{"formula": "α-cristobalite SiO2(101) with 4.9 Q³ silanols/nm²", "case": "S atom (in HMnS; bonded to H and Mn; accepting an H bond from O) of the adsorbed product of the step O-Mn(EtCp)* + H2S → O-Mn(SH)* + EtCpH (earlier: Mn(EtCp)2 binds at O-H and loses EtCp as EtCpH), coverage 0.61 per nm²", "xc": "r2SCAN on r2SCAN+rVV10 geometries", "remark": "the product may have lower forms", "initial-state Bader charge of S (no core hole) [e]": -0.57, "QTAIM charge of S in the presence of the core hole, including the hole's charge [e]": -0.29, "ΔN_Bader of the adsorbate (core-hole state minus ground state, overestimates charge transfer)": 0.19}
{"formula": "O vacancy with added S near the amorphous Al2O3/amorphous InGaZn4O7 interface", "case": "0.2 Å into the amorphous Al2O3 from interface 1", "xc": "TASK", "remark": "one site in one model; the passivant doesn't stay bonded at the defect; includes a wider rearrangement of the stack; the same calculation in HSE06 missed its lab check", "(+6/0) charge transition level above the a-InGaZn4O7 VBM [eV]": 0.49}
{"formula": "reaction Ti(CH3)Cl3* → Ti(CH2)Cl3* + H* on Al-terminated γ-TiAl(110) precovered with 3.7 CH3CH(CH2)CH3 per nm²", "case": "1.37 nm² cell", "xc": "RPBE//rev-vdW-DF2", "remark": "the barrier may be too high, as the path starts above the reactants' lowest state; the surface itself rearranges; the layer rearranges into a higher form than its reference, and a lower one may exist; may include a further rebuilding of the surface", "transition-state destabilisation relative to the clean surface, both energies referenced to the gas (positive = less stable) [eV]": 2.20}
{"formula": "a-In–Ga–Zn–O with cation ratio In:Ga:Zn = 1:4:1", "case": "O atom (neighbours Ga at 1.88 Å (which has 4 O), Ga at 1.95 Å (5 O), Ga at 1.95 Å (4 O); 3.85 Å from the defect) at an O vacancy (charge 0; the missing O was bonded to 2 Ga and 1 Zn; nearest metals Ga at 1.5 Å, Ga at 1.6 Å, Zn at 2.7 Å, Ga at 3.0 Å and Ga at 3.5 Å), 1 eV broadening, energy scale calibrated to ZnO's measured peak", "xc": "r2SCAN with a full core hole", "remark": "such values missed their lab check; a learned potential made the glass", "O K-edge absorption threshold (taken at a cross-section of 0.25 Mb) [eV]": 532.86, "centroid energy of the O K-edge absorption spectrum between 528 and 548 eV [eV]": 538.39, "energy of the 1st of 2 peaks in the oxygen K-edge X-ray absorption spectrum [eV]": 534.2, "O K-edge absorption peak energy (2nd of 2 peaks) [eV]": 544.8}
{"formula": "formation of [Ti(C3H2O4)2(OH)2]²⁻ from [TiO(C3H2O4)(OH)2]²⁻ and C3H4O4 in aqueous solution with release of H2O", "case": "ligand, in any protonation state: malonate", "xc": "r2SCAN-D4/SMD//B3LYP-D4 with no outer waters", "remark": "not checked against measurements, and ωB97M-V/SMD's mean absolute error on binding constants is 9.3 log units", "log10 equilibrium constant (25 °C)": 14.8}
{"formula": "N in place of O at the 180° domain wall on (010) in polar orthorhombic (Pca21) ZrO2", "case": "with the tetragonal pattern kept and the polar layers in register, charge -1, defect at (0.25, 0.75, 0.25) of the non-polar parent's cell, 3-fold O site, one defect per 54 Å² of wall, wall moving with oxygen staying in its cation tetrahedron", "xc": "r2SCAN+rVV10", "remark": "not checked against measurements; the wall slides freely from some places; uncorrected for its images' field, which can attract the wall", "overall barrier to wall passage through the defect, lower-barrier direction [eV]": 0.457, "Ea for domain-wall motion past the defect (overall, hard direction) [eV]": 0.468}
{"formula": "amorphous Ga-Zn oxide (Ga:Zn = 1:1)", "case": "O atom (neighbours Ga at 1.80 Å (which has 4 O), Ga at 1.87 Å (5 O), Ga at 1.88 Å (5 O)), defect-free, quenched sample 2, 1 eV broadening, energy scale calibrated to ZnO's measured peak", "xc": "r2SCAN with half a core hole", "remark": "not checked against measurements; a learned potential made the glass", "O K-edge σ_abs at peak 1 of 3 [Mb]": 0.94, "oxygen K-edge photoabsorption cross section at peak 2 of 3 [Mb]": 1.15, "oxygen K-edge X-ray absorption cross section at peak 3 of 3 [Mb]": 1.00}
{"formula": "Cl-covered monoclinic HfO2(-111) with 2.3 terminal (on-top) and 6.9 bridging Cl per nm²", "case": "recoil ejection of HfCl from the surface, kick along the outward normal to the group HfCl as a whole, which has 5 Hf-O and 1 Hf-Cl bonds to the surface and whose Hf lies 2.30 Å below the highest atom, 1.31 nm² cell at 0 K, one trajectory after a recoil of 22.82 eV, the departing fragment being the kicked atoms with any ligands that hung on them, less any that have broken away", "xc": "r2SCAN molecular dynamics", "KE_⊥ of the departing fragment at 109.73 fs [eV]": 3.70, "KE_⊥ of the departing fragment at 139.9 fs [eV]": 2.77, "KE_⊥ of the departing fragment at 172.9 fs [eV]": 2.27, "KE_⊥ of the departing fragment at 211.9 fs [eV]": 1.59, "KE_⊥ of the departing fragment at 259.9 fs [eV]": 1.07, "KE_⊥ of the departing fragment at 307.9 fs [eV]": 1.27}
{"formula": "single bismuth adatom on the chlorine-terminated (111) surface of silicon (one chlorine atom per top-layer atom)", "xc": "r2SCAN+rVV10", "remark": "this method missed its lab check on metal adatoms; one such structure, met by chance", "atomic adsorption energy with respect to the isolated atom, once incorporated into or reconstructing the surface [eV]": -1.085}
{"formula": "orthorhombic diantimony triselenide", "case": "N_{Se}, on the 4c site with 3 Sb neighbours at a mean 2.87 Å", "xc": "r2SCAN+rVV10 with HSE06 band edges", "remark": "a further charge may be stable; this method missed its lab check", "lower limit of the stable charge states [e]": -1}
{"formula": "B4 zinc monoxide", "case": "H_{i}-Ag_{Zn} complex, charge +1, spin 1/2, about Cs symmetry", "xc": "PBEsol on HSE06 geometries", "remark": "sensitive to the k-mesh", "total silver spin population [electrons]": 0.28, "total hydrogen spin population [electrons]": 0.00, "total oxygen spin population [electrons]": 0.62, "total zinc spin population [electrons]": 0.10}
{"formula": "the reaction Al(iPr-amd)(CH3)* → Al(CH3)* + iPr-amd* on Co(0001)", "case": "iPr-amd: N,N'-diisopropylacetamidinate", "xc": "harmonic transition-state theory on optB88-vdW//rev-vdW-DF2", "remark": "the same calculation in rev-vdW-DF2 missed its lab check on barriers", "log10 of the forward rate constant in s⁻¹ at 200 °C": 6.4, "log10 of the forward rate constant in s⁻¹ at 300 °C": 7.4, "log10 of the forward rate constant in s⁻¹ at 400 °C": 8.1, "log10 kb (s⁻¹ per site, unit coverages) at 300 °C": 9.2}
{"formula": "quartz-type germanium(IV) oxide", "case": "N_{O}-Hf_{Ge} complex, in its lowest form at each charge", "xc": "HSE06 hybrid DFT", "remark": "the pair may not be bound; its two charges lie on unlike sites or axes; not checked against measurements", "(0/1−) acceptor level above the valence band [eV]": 3.62, "pressure coefficient of ε(0/-1) − EV [meV/GPa]": 7, "pressure derivative of the (0/-1) level depth below the conduction-band minimum [meV/GPa]": 49}
{"formula": "rutile SnO2", "sg": "P42/mnm", "case": "interstitial Mg, charge +2", "xc": "r2SCAN meta-GGA", "Mg-O bond length (2 nearest O atoms) [angstrom]": 1.90, "stretching force constant between magnesium and each of its 2 nearest oxygen atoms [eV/Å²]": 10.3, "Mg–O distance (3rd to 6th nearest O atoms) [angstrom]": 2.12, "Mg–O stretching force constant for the 3rd to 6th nearest O atoms [eV/Å²]": 1.1}
{"formula": "zinc-blende aluminum monophosphide", "case": "Pt_{Al}", "xc": "r2SCAN with HSE06 band edges", "remark": "spin-orbit coupling matters here, and is left out; less sure for a partly filled d or f shell; a charge may not be stable", "(2+/1+) double donor level above the valence band [eV]": 0.20, "(2+/1+) double donor level below the conduction band [eV]": 2.08, "(1−/2−) double acceptor level above the valence band [eV]": 2.21, "(1−/2−) double acceptor level below the conduction band [eV]": 0.07}
{"formula": "otherwise clean Ge(001)-2×1", "case": "reaction SbH* → Sb* + H* (decomposition of an adsorbed fragment; the group's H moves to a surface Ge atom that is two bonds from its site) bridging the two atoms of one dimer (Ge and Ge), 2.56 nm² cell", "xc": "RPBE//r2SCAN+rVV10", "remark": "r2SCAN+rVV10 missed its lab check on barriers", "reaction barrier [eV]": 0.78, "ΔE‡_rev [eV]": 0.61}